Calculated properties

[harmonic transition-state theory on RPBE//rev-vdW-DF2] cyclo[C(CH2CH3)CCHCHCH]_ads → cyclo[C(CHCH3)CCHCHCH]_ads + H_ads at the ruthenium (10-15) surface: decadic logarithm of the forward rate coefficient in s⁻¹ at 200 °C = 8.4, decadic logarithm of the forward rate coefficient in s⁻¹ at 300 °C = 9.2, decadic logarithm of the forward rate coefficient in s⁻¹ at 400 °C = 9.8, log10 of the reverse rate coefficient in s⁻¹ per surface site at 300 °C, for unit coverages of the reacting species = 6.4
[harmonic transition-state theory on rev-vdW-DF2] cyclo[C(CH2CH3)CH2CH2CH2CHCH]_ads → cyclo[C(CH2CH3)CH2CH2CHCHCH]_ads + H_ads at the molybdenum (111) surface (remark: this method missed its lab check on barriers): decadic logarithm of the forward rate coefficient in s⁻¹ at 200 °C = 11.6, decadic logarithm of the forward rate coefficient in s⁻¹ at 300 °C = 11.8, decadic logarithm of the forward rate coefficient in s⁻¹ at 400 °C = 12.0, log10 of the reverse rate coefficient in s⁻¹ per surface site at 300 °C, for unit coverages of the reacting species = 6.3